Calculated properties

MnSi (Pm-3m) was studied in r2SCAN+SOC, where its density of states within about 0.2 eV of the Fermi level equals 0.939 states/eV per atom.

Within HSE06, ordered K<sub>0.75</sub>Na<sub>0.25</sub>NbO<sub>3</sub> (Im-3m, #229) (remark: doubtful) is found to have a hole mass (harmonic mean over directions) of 1.410 m_e.

Na<sub>2</sub>FeBr<sub>4</sub> (sodium iron bromide) (Cmmm, #65) (FM configuration) was studied in PBEsol, where its volume equals 28 Å³ per atom.

BaBi<sub>2</sub>O<sub>4</sub> (barium bismuth oxide) (Fd-3m, #227) was studied in MACE-MPA-0 (machine-learned potential), where its bulk modulus equals 88 GPa.

LaRuZn4 (F-43m) was studied in HSE06, where its lowest optical phonon at the zone centre (negative if imaginary) equals 83.10 cm⁻¹.

Within r2SCAN, CaFeO<sub>2</sub> (calcium iron oxide) (P4/mmm, #123) is found to have a refractive index at 589 nm of 0.883 and a refractive index at 193 nm of 1.728.

intermetallic Ta<sub>2</sub>Pb (I4/mmm, #139) was studied in HSE06, where its elastic Debye temperature equals 283.8 K.

YCuS2 (C2/m) was studied in PET-OMAD-S (machine-learned potential), where its bulk modulus equals 71 GPa.

SrBiO<sub>3</sub> (strontium bismuth oxide) (P2<sub>1</sub>/c, #14) (applied [100]–[010] shear of +0.75%) was studied in PBEsol, where its energy relative to the unstrained cell equals 0.168 meV/atom and its shear stress equals 0.459 GPa.

Within HSEsol, VRuCoSi<sub>3</sub> (vanadium ruthenium cobalt silicide) (Pmm2, #25) is found to have a theoretical band gap of 0.0 eV.

Within WC, Ca4Ag3Ge (R-3m) is found to have a density of states within about 0.2 eV of the Fermi level of 0.430 states/eV per atom.

LuAgO<sub>2</sub> (lutetium silver oxide) (P6<sub>3</sub>/mmc, #194) was studied in HSE06, where its theoretical smallest direct gap equals 4.005 eV, its shear modulus (Hill average) equals 34.85 GPa, its Young's modulus (Hill average) equals 95.26 GPa, its elastic constant C11 equals 189.7 GPa, its elastic constant C12 equals 61.76 GPa and its elastic constant C13 equals 77.17 GPa.

Within PBEsol, ordered In<sub>0.75</sub>Al<sub>0.25</sub>Sb<sub>0.5</sub>As<sub>0.5</sub> (P3m1, #156) is found to have a bulk modulus of 51 GPa.

SrPbSn<sub>2</sub>O<sub>6</sub> (strontium lead tin oxide) (P4/nbm, #125) was studied in r2SCAN, where its volume equals 13 Å³ per atom.

Within PET-OMat-S (machine-learned potential), Ti<sub>3</sub>Ta<sub>2</sub>AlC<sub>2</sub> (titanium tantalum aluminum carbide) (P3m1, #156) is found to have an elastic constant C44 of 54.51 GPa, a Poisson's ratio (Hill average) of 0.288, a longitudinal speed of sound in a polycrystal of 5.553 km/s, a transverse speed of sound in a polycrystal of 3.030 km/s and an elastic Debye temperature of 412.3 K.

Within MACE-MPA-0 (machine-learned potential), intermetallic LiZrPdIn (P-43m, #215) is found to have an energy of formation of -0.5 eV per atom.

Within MACE-MPA-0+D3(BJ) (machine-learned potential), BaLaPSe (R3m, #160) is found to have a shear modulus (Hill average) of 32.49 GPa, a Young's modulus (Hill average) of 81.78 GPa, an elastic constant C11 of 98.16 GPa, an elastic constant C12 of 33.40 GPa, an elastic constant C13 of 39.46 GPa and an elastic constant C33 of 87.53 GPa.

Al<sub>2</sub>As<sub>5</sub>In<sub>4</sub>N (P3m1, #156) was studied in PET-OMat-S+D3(BJ) (machine-learned potential), where its energy of formation equals -0.2 eV per atom.

Within MS2, intermetallic Ag<sub>3</sub>In (I4/mmm, #139) (+1.6% strain along the [001] axis, no transverse cell relaxation) is found to have a density of states within about 0.2 eV of the Fermi level of 0.301 states/eV per atom and a mean Fermi velocity of 12.39 10⁵ m/s.

NbWRh6 (P-3m1) was studied in PBEsol, where its density of states within about 0.4 eV of the Fermi level equals 0.646 states/eV per atom.

Within PET-OMat-S (machine-learned potential), YCuZnIn2 (I4mm) (remark: without LO-TO splitting) is found to have a top optical phonon of 260 cm⁻¹.

Nb<sub>3</sub>VO<sub>10</sub> (niobium vanadium oxide) (P1, #1) (+0.8% biaxial strain parallel to (001)) was studied in r2SCAN, where its longest distance from Nb to its first shell of neighbours equals 2.330 Å and its strain normal to the (001) plane equals -0.470 %.

OSZr (P4/nmm, #129) (lattice parameters set to UOS values) was studied in PBEsol+SOC, where its theoretical smallest direct gap equals 1.041 eV.

As<sub>2</sub>Ga<sub>2</sub>ORb<sub>2</sub> (C2/m, #12) was studied in PBEsol, where its lowest optical phonon at the zone centre (negative if imaginary) equals 63.21 cm⁻¹, its onset of strong absorption (10 per μm) equals 1.969 eV, its reflectance at 589 nm equals 31.82 %, its refractive index at 589 nm equals 3.432, its extinction coefficient at 589 nm equals 0.703 and its refractive index at 193 nm equals 1.264.